hexagonal KNbS<sub>2</sub> in No. 194; r2SCAN+rVV10, without spin-orbit coupling, at 300 K; electron density-of-states effective mass: 3.70 m_0; density of states effective mass of holes m<sub>dh</sub>: 0.55 m_0
Tl2Pd3PtSe6 in R-3m; r2SCAN, without spin-orbit coupling, at 300 K; electron density-of-states effective mass: 1.02 m_0; density of states effective mass of holes m<sub>dh</sub>: 2.97 m_0
trigonal Si<sub>8</sub>BC<sub>8</sub>P in No. 156; r2SCAN+rVV10, without spin-orbit coupling, at 300 K; electron density-of-states effective mass: 0.80 m_0; density of states effective mass of holes m<sub>dh</sub>: 1.42 m_0
orthorhombic HgTa<sub>3</sub>O<sub>7</sub>F<sub>3</sub> in No. 38; a calculation of effective masses (r2SCAN on HSE06's structure, without spin-orbit coupling); electron density-of-states effective mass: 0.68 m_0; density of states effective mass of holes m<sub>dh</sub>: 3.63 m_0; mean hole effective mass m<sub>h</sub>*: 1.86 m_0; smallest splitting between the lowest and next conduction bands near the conduction band minimum: 1.63 eV; electron effective mass in the lightest direction: 0.50 m_0; electron effective mass in the heaviest direction: 1.03 m_0
orthorhombic PbSn<sub>3</sub>O<sub>8</sub> in No. 71; r2SCAN+rVV10, without spin-orbit coupling, at 300 K; electron density-of-states effective mass: 0.18 m_0; density of states effective mass of holes m<sub>dh</sub>: 1.56 m_0
orthorhombic Tl<sub>2</sub>NiMnO<sub>6</sub> in No. 73; r2SCAN+U; electron density-of-states effective mass: 1.40 m_0; density of states effective mass of holes m<sub>dh</sub>: 2.25 m_0; smallest splitting between the lowest and next conduction bands near the conduction band minimum: 0.00 eV; electron effective mass in the lightest direction: 0.71 m_0; electron effective mass in the heaviest direction: 2.02 m_0; magnitude of the exchange splitting of the conduction band edge: 0.00 eV
tetragonal In<sub>2</sub>TeS<sub>4</sub> in No. 87; r2SCAN+rVV10; electron density-of-states effective mass: 0.79 m_0; density of states effective mass of holes m<sub>dh</sub>: 6.48 m_0; smallest splitting between the lowest and next conduction bands near the conduction band minimum: 0.93 eV; electron effective mass in the lightest direction: 0.31 m_0; electron effective mass in the heaviest direction: 0.33 m_0; magnitude of the exchange splitting of the conduction band edge: 0.00 eV
MgZn4O5 in P21; r2SCAN; electron density-of-states effective mass: 0.25 m_0; density of states effective mass of holes m<sub>dh</sub>: 3.69 m_0; smallest splitting between the lowest and next conduction bands near the conduction band minimum: 3.33 eV; electron effective mass in the lightest direction: 0.26 m_0; electron effective mass in the heaviest direction: 0.26 m_0; magnitude of the exchange splitting of the conduction band edge: 0.00 eV
Zn3Se2Cl2 in P-4m2; a calculation of effective masses (r2SCAN on HSE06's structure, without spin-orbit coupling); electron density-of-states effective mass: 0.29 m_0; density of states effective mass of holes m<sub>dh</sub>: 4.72 m_0; mean hole effective mass m<sub>h</sub>*: 0.88 m_0; smallest splitting between the lowest and next conduction bands near the conduction band minimum: 1.43 eV; electron effective mass in the lightest direction: 0.24 m_0; electron effective mass in the heaviest direction: 0.46 m_0
orthorhombic SnGeSeS in No. 31; r2SCAN; electron density-of-states effective mass: 0.55 m_0; density of states effective mass of holes m<sub>dh</sub>: 1.71 m_0; smallest splitting between the lowest and next conduction bands near the conduction band minimum: 1.53 eV; electron effective mass in the lightest direction: 0.09 m_0; electron effective mass in the heaviest direction: 1.48 m_0; magnitude of the exchange splitting of the conduction band edge: 0.00 eV
orthorhombic Mg<sub>4</sub>SiN<sub>4</sub> in No. 63; r2SCAN, without spin-orbit coupling, at 300 K; electron density-of-states effective mass: 0.29 m_0; density of states effective mass of holes m<sub>dh</sub>: 3.08 m_0
LiZn2GeO3N in Pmn21; a calculation of effective masses (r2SCAN on HSE06's structure, without spin-orbit coupling); electron density-of-states effective mass: 0.30 m_0; density of states effective mass of holes m<sub>dh</sub>: 2.50 m_0; mean hole effective mass m<sub>h</sub>*: 2.12 m_0; smallest splitting between the lowest and next conduction bands near the conduction band minimum: 3.47 eV; electron effective mass in the lightest direction: 0.30 m_0; electron effective mass in the heaviest direction: 0.31 m_0